We ran r2SCAN+rVV10 on rev-vdW-DF2 geometries on an ordered monolayer of the sulfonic acid C4H10O3S (R-SO3H → RSO3* + ½ H2, R = butyl) on bare Ni(111) (4.81 molecules per nm², 1 per cell) (remark: not checked against measurements; uncertain by about 0.2 μB) and found that its coating-induced spin moment change of the ferromagnetic slab is 0.1 μB per molecule.